an NMR calculation (GIPAW in r2SCAN-L, calibrated on measured shifts) run on potassium oxalate (No. 55) finished: mean shift of ¹³C = 168.1 ppm
r²SCAN run on Sb3Sc4Se (No. 65) finished: net magnetic moment = 0.00 μB/atom
r2SCAN with the coupling to phonons run on CaErTe2 (No. 166) finished: Sommerfeld coefficient γ in r2SCAN = 4.99 mJ/(mol K²)
r2SCAN's bands fitted to HSE06's (with spin-orbit coupling) run on N2STh2 (No. 164) finished: band gap of the bands used, in HSE06 with spin-orbit coupling = 2.32 eV
r²SCAN run on CoSnY (No. 62) finished: ratio of the second-greatest to the greatest of the three principal plasma energies = 0.94, share of sunlight that a flat surface absorbs = 52 %, transmittance of daylight through a film 200 nm thick = 0.00 %, plasmonic quality −ε1/ε2 at 555 nm = 0.00, reflectance at 555 nm = 43 %, contrast of the reflectance between polarisations at 555 nm = 8 points
r2SCAN+rVV10 run on Ho2Fe2Si2C (C2/m) finished: volume = 15.2 Å³/atom
r²SCAN run on (010)-oriented La2Rh2Sn surface (No. 15) finished: work function = 3.32 eV
r2SCAN+rVV10 run on CdSe3Zn2 (No. 44), temperature: 300 finished: lattice thermal conductivity along c at 300 K by the Boltzmann equation in r2SCAN = 6.90 W/(m K)
PBE0 run on CsF6LaSr (No. 107) finished: formation energy = -3.89 eV/atom
r²SCAN run on Ba3Ag3Au2 (P-62m), (11-20) surface finished: surface energy = 0.52 J/m2
AMSET without the carriers' screening of phonons (r2SCAN's bands fitted to HSE06's, with spin-orbit coupling) run on Mg5S4Se (No. 87), temperature: 600, bands: hse06, carriers: electrons, doping: 19 finished: mobility of electrons at 600 K by AMSET = 23 cm²/(V s), mobility of electrons at 600 K by AMSET along the second-best axis = 23 cm²/(V s), share of polar phonons in the pure crystal's scattering of electrons at 600 K = 99 %, rate at which polar phonons scatter electrons in the pure crystal at 600 K = 217.6 per ps, mobility with 10¹⁹ electrons per cm³ at 600 K by AMSET = 21 cm²/(V s), conductivity with 10¹⁹ electrons per cm³ at 600 K by AMSET = 33 S/cm
r²SCAN run on Tm2Ni2In (P4/mbm) finished: density = 10.02 g/cm³, energy above competing phases = 30 meV/atom, states at Fermi level = 0.55 per eV per atom
r2SCAN+rVV10 run on Ag6O8Te (No. 148) finished: largest atomic moment = 0.29 μB, magnetisation = 0.00 T, lead of parallel spins over the best other order = -19 meV per magnetic atom
Boltzmann equation in the hybrid HSE06 run on Ga3N4Sc (No. 8), temperature: 300 finished: mean lattice thermal conductivity at 300 K by the Boltzmann equation in HSE06 = 68.49 W/(m K), lattice thermal conductivity in its worst direction at 300 K by the Boltzmann equation in HSE06 = 57.26 W/(m K), ratio of the best direction's lattice thermal conductivity to the worst's at 300 K by the Boltzmann equation in HSE06 = 1.46, mean width of the phonons, as a share of their frequency, at 300 K by the Boltzmann equation in HSE06 = 0.40 %, share of the lattice thermal conductivity that is tunnelling between modes at 300 K by the Boltzmann equation in HSE06 = 0.00 %
r2SCAN, of the electrons alone, at long wavelengths run on SnGe7Te8 (R3m) finished: birefringence = 0.631, refractive index = 6.036
r²SCAN run on (021)-oriented BMo3 surface (No. 63) finished: work function = 4.57 eV